We ran DD-PBE0 on HSE06 geometries on a defect pair of a Sn vacancy and Sb replacing Sn in rutile SnO2 (charge -2, spin 1/2, about C1 symmetry, nucleus: Sn with 6 O at 1.94 to 2.10 Å, 4.73 Å from the atom with the most spin) (remark: not fully relaxed; the isotropic part lacks core polarization) and found that its isotropic ¹¹⁹Sn hyperfine coupling a is 12.0 MHz and its axial ¹¹⁹Sn hyperfine coupling b (A∥ = a + 2b) is -1.13 MHz.